Computed values

FeCoMn [Pnma, #62] | r²SCAN | Debye characteristic temperature from elastic data: 678.4 K
C<sub>4</sub>H<sub>8</sub>N<sub>2</sub>O<sub>2</sub>Se [P-1, #2], uniaxial strain ∥ [010]: +1.5% | r2SCAN+D3(BJ) (remark: doubtful) | hole effective mass m<sub>h</sub>* harmonically averaged over directions: 3.893 mₑ
FePd<sub>8</sub> [I4/mmm, #139] | EAM (force field) (remark: without LO-TO splitting) | highest optical phonon frequency at Γ: 202 cm-1
ScCr4C4 [I4/m] | PBEsol | mean atomic volume: 10 Å³/atom
SnHg<sub>2</sub>STe<sub>2</sub> [C2/m, #12] | PBEsol | ΔE<sub>f</sub>: -0.2 eV atom⁻¹
MnGaNO [Pca21] | AM05 (remark: not the ground state) | strong-absorption onset (α = 10 μm⁻¹): 3.266 eV | R(589 nm): 18.22 % | extinction coefficient κ (λ = 589 nm): 0.198 | refractive index at 193 nm: 2.142 | extinction coefficient κ (λ = 193 nm): 1.188
HfTiRuNi [P4mm, #99] | LDA | near-Fermi-level density of states (DOS, window half-width ≈ 0.2 eV): 0.833 states/eV per atom | mean magnitude of the group velocity on the Fermi surface: 3.299 10⁵ m/s
Ti2TaMoC3 [P1] | HSE06 (remark: doubtful: it includes the strain energy of another functional's geometry) | configurational energy relative to the ordered P-1 structure containing 80% unlike pairs: -10.48 meV atom⁻¹
AgScTe2 [I-42d] | HSEsol | computed minimum direct energy gap: 2.418 eV
C<sub>8</sub>H<sub>9</sub>BrN<sub>2</sub>O<sub>3</sub> [P-1, #2] | HSE03+SOC | computed minimum direct energy gap: 4.155 eV
Ba<sub>2</sub>TlNbO<sub>6</sub> [I4/m, #87] | mTASK | CBM effective mass: 0.30 mₑ
CsMg2Pb2As3 [Pmmm] | r²SCAN | density: 5.383 g/cm^3 | mean NN distance: 2.930 angstrom | unit-cell parameter a: 4.499 angstrom | cell length b: 5.084 angstrom | cell length c: 11.07 angstrom | average of the 4 shortest interatomic distances from the Pb site: 2.910 angstrom
C<sub>5</sub>H<sub>7</sub>N<sub>3</sub>O<sub>3</sub> [P2<sub>1</sub>/c, #14], under an applied pressure of 2 GPa | DD-RSH-CAM | computed minimum direct energy gap: 4.889 eV
V<sub>3</sub>Ni [Pm-3n, #223] | r²SCAN | mean atomic volume: 12 Å³/atom
carbon diselenide (CSe<sub>2</sub>) [P-3m1, #164] | r2SCAN+rVV10 | mean atomic volume: 17 Å³/atom
TaMoRu2Ni2Si6 [Cm, No. 8], +1% uniaxial strain along [001] | BEEF-vdW | mean atomic volume: 15 Å³/atom
Ta<sub>2</sub>Ni<sub>5</sub>Pd<sub>5</sub> [Pmmm, #47], uniaxial strain ∥ [010]: -3% | revTPSS | computed energy gap: 0.0 eV
MnRh2Ge4 [P4/mmm] | PBEsol | near-Fermi-level density of states (DOS, window half-width ≈ 0.4 eV): 0.567 states/eV per atom | highest Γ-point phonon frequency of the simulation cell: 246.5 cm-1
Ta<sub>6</sub>W<sub>5</sub>Co [Immm, #71] | r2SCAN+rVV10 | ΔE<sub>f</sub>: -0.1 eV atom⁻¹
ordered SnTe<sub>0.25</sub>S<sub>1.75</sub> [P3m1, #156] | rVV10 | arithmetic mean of the Voigt and Reuss shear moduli: 18.32 GPa | Hill-averaged Young's modulus: 46.46 GPa | elastic stiffness c11: 102.8 GPa | elastic stiffness c12: 30.70 GPa | elastic stiffness c13: 16.73 GPa
Ta<sub>5</sub>Mo<sub>3</sub> [P4/mmm, #123] | HSE06 | mean atomic volume: 17 Å³/atom
InAl2GaAs2Sb2 [Cm] | r²SCAN | median photon energy of the optical transitions: 3.905 eV
Rh<sub>3</sub>Ni<sub>3</sub>Ru<sub>2</sub>Al<sub>8</sub> [P4/mmm, #123] | HSEsol | mean atomic volume: 12 Å³/atom
Pd<sub>9</sub>CuSn<sub>2</sub> [P4/mmm, #123], uniaxial strain ∥ [110]: -1% | PBEsol | near-Fermi-level density of states (DOS, window half-width ≈ 0.4 eV): 0.797 states/eV per atom | energy relative to the unstrained structure: 0.676 meV atom⁻¹ | longitudinal stress in uniaxial tension (+) or compression (−): -1.412 GPa
V<sub>2</sub>CoGa [Immm, #71] | r²SCAN | unit-cell parameter a: 3.002 angstrom | cell length b: 3.928 angstrom | cell length c: 8.369 angstrom | density: 7.758 g/cm^3 | mean NN distance: 2.475 angstrom | minimum first-shell distance around Ga: 2.472 angstrom
NaAlW2O8 [P-3m1] | r²SCAN (remark: doubtful: two programs disagree under PBEsol) | extinction coefficient κ (λ = 193 nm): 0.935
Ga3Al2AsNP3 [C2221], +0.5% biaxial strain in the (001) plane | r²SCAN | mean atomic volume: 19 Å³/atom
Pb<sub>4</sub>H<sub>6</sub>Cl<sub>10</sub>Si<sub>4</sub> [P-1, #2], uniaxial strain ∥ [100]: -2.4% | r2SCAN+D3(BJ) (remark: doubtful) | CBM effective mass: 1.04 mₑ
Sc<sub>5</sub>Ni [C2/m, #12], under an applied pressure of 2 GPa | r²SCAN | near-Fermi-level density of states (DOS, window half-width ≈ 0.2 eV): 1.233 states/eV per atom
Ta<sub>2</sub>Ag<sub>9</sub>Ni [P4/mmm, #123] | HISS (remark: doubtful) | mean atomic volume: 18 Å³/atom
PbGe<sub>3</sub>Te<sub>4</sub> [R3m, #160], under an applied pressure of 2 GPa | QSGW | computed energy gap: 0.8 eV
NiCo6Ge [P-6m2], +0.75% biaxial strain in the (0001) plane | r²SCAN | near-Fermi-level density of states (DOS, window half-width ≈ 0.2 eV): 0.783 states/eV per atom | spin polarisation in the vicinity of the Fermi level: -60.26 % | maximum atom-resolved spin moment: 1.829 μ_B | energy relative to the unstrained structure: 1.517 meV atom⁻¹ | average in-plane normal stress (+ tensile, − compressive): 3.070 GPa